DFT results

PBEsol predicts that CuTi$_2$H$_2$ [I4/mmm] has a K$_0$ of 149 GPa.

PBEsol predicts that Ga$_4$PdIr$_2$Ba [R-3m] has a K$_0$ of 96 GPa.

PET-OMat-S (machine-learned potential) gives V2Ir3Zn [P4/mmm] a K$_0$ of 225 GPa.

HSE06 gives CdMgTe$_2$ [I-42d] a K$_0$ of 38 GPa.

SevenNet-l3i5 (machine-learned potential) predicts that In$_2$AuCu$_3$Ir$_2$Sc$_8$ [Pm] has a K$_0$ of 87 GPa.

PBEsol predicts that Cd2Hg2ZnS5 [I-4m2] has a K$_0$ of 64 GPa.

MEAM (force field) predicts that NiFe$_2$Mn [P4mm] has a K$_0$ of 165 GPa.

MACE-MPA-0 (machine-learned potential) gives Sr3Au2SnPb3 [Cm] (remark: doubtful: this method may have relaxed the cell to another structure than the given one) a K$_0$ of 31 GPa.

PET-MAD-S 1.6 (machine-learned potential) predicts that GaTi$_2$C [R3m] has a K$_0$ of 136 GPa.

PBEsol gives Al$_2$GaPdLa [Imm2] a K$_0$ of 92 GPa.

PBEsol predicts that NaLiB2C2 [Pmm2] has a K$_0$ of 146 GPa.

EAM (force field) gives Pt$_3$Pd$_3$Co$_4$Fe$_2$ [Cm] a K$_0$ of 204 GPa.

PET-MAD-S 1.6+D3(BJ) (machine-learned potential) predicts that ReMo$_3$TaS$_{10}$ [Cm] has a K$_0$ of 55 GPa.

PBEsol predicts that LuY$_2$Fr$_3$S$_6$ [C2/m] has a K$_0$ of 46 GPa.

PET-OMat-S (machine-learned potential) gives Nb2TaMo6 [C2/m] a K$_0$ of 227 GPa.

Stillinger-Weber (force field) predicts that Hg$_2$ZnCdSTe$_3$ [Amm2] has a K$_0$ of 48 GPa.